Computed values

Calculations on ilmenite sodium antimonate with DFT (LDA) yield a calculated minimum direct band gap of 2.874 eV. In experiments on it, the band gap is 3.6 eV (ilmenite).
With HSE06@PBE, we obtain for Al3PN2 (Cmc21) a calculated minimum direct band gap of 3.501 eV.